Simulation summary

We ran r²SCAN on ScRh3 (space group No. 139) and found that its Fermi-level DOS projected onto Sc 3d orbitals (per eV per Sc atom) is 0.23 and its Fermi-level DOS projected onto Rh 4d orbitals (per eV per Rh atom) is 0.75.

When CaCrAs2 (space group No. 166) is calculated with r²SCAN, the Fermi-level DOS projected onto Ca 3d orbitals (per eV per Ca atom) is 0.16, the Fermi-level DOS projected onto Cr 3d orbitals (per eV per Cr atom) is 0.40, the Fermi-level DOS projected onto As 4s orbitals (per eV per As atom) is 0.006 and the Fermi-level DOS projected onto As 4p orbitals (per eV per As atom) is 0.47.

We ran r²SCAN on GaSn5 (space group No. 65) and found that its Fermi-level DOS projected onto Ga 4s orbitals (per eV per Ga atom) is 0.11, its Fermi-level DOS projected onto Ga 4p orbitals (per eV per Ga atom) is 0.32, its Fermi-level DOS projected onto Sn 5s orbitals (per eV per Sn atom) is 0.087 and its Fermi-level DOS projected onto Sn 5p orbitals (per eV per Sn atom) is 0.42.

We ran r²SCAN on RuPt5 (space group No. 12) and found that its Fermi-level DOS projected onto Ru 4d orbitals (per eV per Ru atom) is 1.78 and its Fermi-level DOS projected onto Pt 5d orbitals (per eV per Pt atom) is 1.25.

We ran r²SCAN on Sr3CuZn2 (space group No. 62) and found that its Fermi-level DOS projected onto Sr 4d orbitals (per eV per Sr atom) is 0.64, its Fermi-level DOS projected onto Cu 3d orbitals (per eV per Cu atom) is 0.050 and its Fermi-level DOS projected onto Zn 3d orbitals (per eV per Zn atom) is 0.004.

We ran r²SCAN on ZrCuIn2 (space group P4/mmm) and found that its Fermi-level DOS projected onto Zr 4d orbitals (per eV per Zr atom) is 0.85, its Fermi-level DOS projected onto Cu 3d orbitals (per eV per Cu atom) is 0.10, its Fermi-level DOS projected onto In 5s orbitals (per eV per In atom) is 0.011 and its Fermi-level DOS projected onto In 5p orbitals (per eV per In atom) is 0.15.

When Y2RhIr (space group No. 225) is calculated with r²SCAN, the Fermi-level DOS projected onto Y 4d orbitals (per eV per Y atom) is 0.18, the Fermi-level DOS projected onto Rh 4d orbitals (per eV per Rh atom) is 0.54 and the Fermi-level DOS projected onto Ir 5d orbitals (per eV per Ir atom) is 0.28.

When SrAg3Au (space group No. 107) is calculated with r²SCAN, the Fermi-level DOS projected onto Sr 4d orbitals (per eV per Sr atom) is 0.60, the Fermi-level DOS projected onto Ag 4d orbitals (per eV per Ag atom) is 0.051 and the Fermi-level DOS projected onto Au 5d orbitals (per eV per Au atom) is 0.060.

When TiNi14Cu (space group P4/mmm) is calculated with r²SCAN, the Fermi-level DOS projected onto Ti 3d orbitals (per eV per Ti atom) is 0.50, the Fermi-level DOS projected onto Ni 3d orbitals (per eV per Ni atom) is 1.12 and the Fermi-level DOS projected onto Cu 3d orbitals (per eV per Cu atom) is 0.27.

When Hf2Ni9Cu (space group No. 123) is calculated with r²SCAN, the Fermi-level DOS projected onto Hf 5d orbitals (per eV per Hf atom) is 0.24, the Fermi-level DOS projected onto Ni 3d orbitals (per eV per Ni atom) is 0.53 and the Fermi-level DOS projected onto Cu 3d orbitals (per eV per Cu atom) is 0.34.

We ran r²SCAN on Hf6AgAs2 (space group P-62m) and found that its Fermi-level DOS projected onto Hf 5d orbitals (per eV per Hf atom) is 0.82, its Fermi-level DOS projected onto Ag 4d orbitals (per eV per Ag atom) is 0.14, its Fermi-level DOS projected onto As 4s orbitals (per eV per As atom) is 0.011 and its Fermi-level DOS projected onto As 4p orbitals (per eV per As atom) is 0.091.

We ran r²SCAN on LaSc5In4 (space group No. 123) and found that its Fermi-level DOS projected onto La 5d orbitals (per eV per La atom) is 0.57, its Fermi-level DOS projected onto La 4f orbitals (per eV per La atom) is 0.11, its Fermi-level DOS projected onto Sc 3d orbitals (per eV per Sc atom) is 0.63, its Fermi-level DOS projected onto In 5s orbitals (per eV per In atom) is 0.021 and its Fermi-level DOS projected onto In 5p orbitals (per eV per In atom) is 0.14.

We ran r²SCAN on LaZn2GaGe (space group No. 44) and found that its Fermi-level DOS projected onto La 5d orbitals (per eV per La atom) is 0.32, its Fermi-level DOS projected onto La 4f orbitals (per eV per La atom) is 0.10, its Fermi-level DOS projected onto Zn 3d orbitals (per eV per Zn atom) is 0.006, its Fermi-level DOS projected onto Ga 4s orbitals (per eV per Ga atom) is 0.056, its Fermi-level DOS projected onto Ga 4p orbitals (per eV per Ga atom) is 0.17 and its Fermi-level DOS projected onto Ge 4s orbitals (per eV per Ge atom) is 0.019.

We ran r²SCAN on Mg6CoSn2 (space group No. 189) and found that its Fermi-level DOS projected onto Co 3d orbitals (per eV per Co atom) is 0.72, its Fermi-level DOS projected onto Sn 5s orbitals (per eV per Sn atom) is 0.028 and its Fermi-level DOS projected onto Sn 5p orbitals (per eV per Sn atom) is 0.77.

We ran r²SCAN on La2Ni3AlGe4 (space group No. 115) and found that its Fermi-level DOS projected onto La 5d orbitals (per eV per La atom) is 0.44, its Fermi-level DOS projected onto La 4f orbitals (per eV per La atom) is 0.091, its Fermi-level DOS projected onto Ni 3d orbitals (per eV per Ni atom) is 0.50, its Fermi-level DOS projected onto Al 3p orbitals (per eV per Al atom) is 0.10, its Fermi-level DOS projected onto Ge 4s orbitals (per eV per Ge atom) is 0.046 and its Fermi-level DOS projected onto Ge 4p orbitals (per eV per Ge atom) is 0.27.

When Y2InSe (space group R-3m) is calculated with r2SCAN+rVV10, the Fermi-level DOS projected onto Y 4d orbitals (per eV per Y atom) is 0.64, the Fermi-level DOS projected onto In 5s orbitals (per eV per In atom) is 0.008, the Fermi-level DOS projected onto In 5p orbitals (per eV per In atom) is 0.29 and the Fermi-level DOS projected onto Se 4p orbitals (per eV per Se atom) is 0.036.